Calculated properties

With r²SCAN+U, we obtain for V₂SeBr₃ [Ima2, orthorhombic] an enthalpy of formation of -1.0 eV per atom.
With DFT-HSE06, we obtain for Li₆NBrCl₂ [C2/m, monoclinic] a magnetic moment per atom of 0.0 μB per atom.
Calculations on Ba₂Eu₂Bi₂O [I4/mmm, tetragonal] with r²SCAN+rVV10 yield an atomic volume of 33 Å³/atom.
Calculations on NbN₂ [P2₁/c, monoclinic] with DFT-r2SCAN yield a mass per unit volume of 6.99 g/cm3, a signed distance to the hull of all other phases (positive above) of 229 meV atom⁻¹, an E_coh of 6.06 eV per atom and a Fermi-level density of states of 0.06 per eV per atom.
With DFT-HSE06, we obtain for Na2Cu8Se5 [P3m1] an atomic volume of 18 Å³/atom.
Calculations on Ag₂PbGeS₄ [Pmn2₁, orthorhombic] with DFT-r2SCAN yield a mass per unit volume of 5.35 g/cm3, a signed distance to the hull of all other phases (positive above) of 12 meV atom⁻¹ and an E_coh of 3.42 eV per atom.
Calculations on Sr₂Co₂NiSi₅ [P4mm, tetragonal] with DFT-r2SCAN yield a mass per unit volume of 4.89 g/cm3, a signed distance to the hull of all other phases (positive above) of 150 meV atom⁻¹, an E_coh of 4.48 eV per atom and a Fermi-level density of states of 0.41 per eV per atom.
Calculations on Cs₂Ni(PO₄)(OH) [Cc, monoclinic] with r²SCAN+U yield an enthalpy of formation of -2.0 eV per atom.